| formula | space group | system | method | remark | result |
|---|---|---|---|---|---|
| AgPdRb2F6 | I4/mmm, #139 | Ba-on-Rb substitution, on 1 of 6 sublattice sites | vdW-DF | doubtful: it includes the strain energy of another functional's geometry | substitution energy -3.41 eV |
| Sn2Ge3 | C2/m | B substituting for Ge (site 2 of 3), 1 in 18 | LDA | - | DOS near E_F (about ±0.4 eV) 0.130 states/eV per atom |
| Ti2HfMg3N6 | C2/m, #12 | - | PBEsol | - | V/N 10.1 Å³ per atom |
| Al4Ga3ZnBa2 | C222, #21 | Cd-on-Ga substitution (5-fold site), on 1 of 9 sublattice sites | r2SCAN | - | DOS near E_F (about ±0.4 eV) 0.302 states/eV per atom |
| RhLa2Si3 | P6/mmm, #191 | neutral La-on-Rh antisite, 24-atom host supercell | r²SCAN+SOC | - | DOS near E_F (about ±0.4 eV) 0.442 states/eV per atom |
| BaSi2 | P4332 | (001) surface, 8.3 Å film | PET-OMat-S (machine-learned potential) | - | γ_surf 0.51 J m-2 |
| Mg2Cd3Se2Te3 | I-4m2 | - | HSE06 | - | lattice parameter along the a axis 4.500 Å; c 31.66 Å; calculated density 4.799 g/cm³; nearest-neighbor distance averaged over all atoms 2.734 Å; minimum atomic pair distance r_min 2.682 Å |
| GaCoMnNb | F-43m, #216 | - | r2SCAN | doubtful: it includes the strain energy of another functional's geometry | enthalpy of formation -0.16 eV/atom |
| MgAl3Sc2Cd2 | Immm | - | PBEsol | - | DOS near E_F (about ±0.4 eV) 0.479 states/eV per atom |
| ZnCd5S5Se | Cm, #8 | neutral Cd vacancy (site 2 of 5), 36-atom host supercell | HSE06 | - | calculated largest spacing between adjacent energy levels near the Fermi level 2.125 eV; calculated highest occupied to lowest unoccupied eigenvalue gap 0.000 eV |
| Ge2C3 | Cm, #8 | - | MACE-MPA-0 (machine-learned potential) | - | enthalpy of formation 0.68 eV/atom |
| Hf5N4 | I4/m, #87 | - | BEEF-vdW | - | DOS near E_F (about ±0.2 eV) 0.436 states/eV per atom |
| 2H-vanadium diselenide | - | neutral O interstitial, V-rich environment, 24 atoms per supercell | r2SCAN | doubtful: it includes the strain energy of another functional's geometry | defect formation enthalpy ΔH_f 2.82 eV |
| ZnAs2 | P43212 | (001) surface, 19.3 Å film | r2SCAN | - | valence band maximum below the vacuum level 4.90 eV |
| AlGa3Ir4Ca2 | P-4m2, #115 | In-on-Ga substitution (4-fold site), on 1 of 12 sublattice sites | GAM | doubtful: it includes the strain energy of another functional's geometry | substitution energy 0.97 eV |
| WP2 | C2/m | V substituting for W, 25% V | PBEsol | - | DOS near E_F (about ±0.4 eV) 0.361 states/eV per atom |
| LaIr2In2 | I4/mmm | - | r2SCAN | - | enthalpy of formation -0.56 eV/atom |
| Ga4Nb2Ti | I4/mmm, #139 | (101) slab, 12.6 Å slab | MACE-MPA-0 (machine-learned potential) | - | γ_surf 1.23 J m-2 |
| Al4RhYGe2 | R-3m, #166 | (11-20) slab, 10.2 Å slab | HSEsol | - | calculated band gap 0.00 eV |
| Zn4CuIr3 | I4/mmm, #139 | (100) slab, 10.5 Å slab | SG4 | - | DOS near E_F (about ±0.2 eV) 0.457 states/eV per atom |
| SnAgSc | P63mc, #186 | (10-10) slab, 7.9 Å slab | HSE06 | - | calculated band gap 0.00 eV |
| B6P5As | Cm, #8 | Se-on-P substitution (site 2 of 5), on 1 of 10 sublattice sites | GFN1-xTB (tight binding) | - | calculated largest spacing between adjacent energy levels near the Fermi level 1.377 eV; calculated highest occupied to lowest unoccupied eigenvalue gap 0.000 eV |
| In2Ga2PAs3 | Amm2 | Ti substituting for In, 1 in 8 | r²SCAN+rVV10 | doubtful: it includes the strain energy of another functional's geometry | substitution energy -0.01 eV |
| RuSeTe | P21/c, #14 | - | PBEsol | - | electron effective mass 0.76 mₑ |
| Al2HgPo4 | I-4, #82 | neutral Al vacancy (site 1 of 2), 35-atom host supercell | r2SCAN | - | mean outward displacement of first-shell atoms from the defect site -0.329 Å; largest displacement of a host atom 0.354 Å |
| NbHf4N5 | I4/m, #87 | (001) slab, 4.5 Å slab | PBEsol | doubtful | DOS near E_F (about ±0.2 eV) 0.432 states/eV per atom |
| enargite (Cu3AsS4) | - | Zn-on-As substitution, on 1 of 4 sublattice sites | LDA | doubtful: it includes the strain energy of another functional's geometry | substitution energy -0.95 eV |
| Mg2C | Fm-3m | Sn substituting for Mg, 1 in 32 | HSE06 | doubtful | total spin moment per cell 0.500 Bohr magnetons; maximum atom-resolved spin moment 0.048 Bohr magnetons |
| MgZr3 | Pmmn | (100) surface, 10.3 Å film | HSE12s | doubtful: it includes the strain energy of another functional's geometry | γ_surf 1.57 J m-2 |
| cubic cesium manganese chloride | - | neutral Mn vacancy, 40-atom host supercell | PBEsol | - | mean outward displacement of first-shell atoms from the defect site 0.248 Å; largest displacement of a host atom 0.248 Å |
| NiMg3O4 | Pm-3m, #221 | Pd-on-Ni substitution, on 1 of 8 sublattice sites | r2SCAN | - | substitution energy 2.34 eV |
| ZnSr2O2I2 | I4/mmm, #139 | atomically thin sheet, 2 monolayers | HSE06+D3 | - | nearest-neighbor distance averaged over all atoms 2.569 Å; geometric thickness (center to center of the outermost atoms) 16.56 Å; average interlayer spacing 9.973 Å |